| Crystal | Space group | System | Theory | Remark | Bader charge of Li [e] | Magnetic moment of Li [μB] | Relaxation volume [Å³] | Shortest Li-Al distance [Å] | Shortest Li-Ti distance [Å] |
|---|---|---|---|---|---|---|---|---|---|
| Ti2AlC | P63/mmc | interstitial Li | DFT (r2SCAN) | a structure wasn't relaxed in its final electronic state | 0.77 | 0 | 8.8 | 2.22 | 2.86 |